r²SCAN run on YLaO₃ in C2/m, No. 12 finished: mean bond length at the La site for 7-fold coordination = 2.489 Å, mean bond length at the Y site for 7-fold coordination = 2.434 Å
r²SCAN run on Rh₄YLa₃ in Cm, No. 8 finished: mean bond length at the La site for 7-fold coordination = 3.034 Å, mean bond length at the Y site for 7-fold coordination = 3.006 Å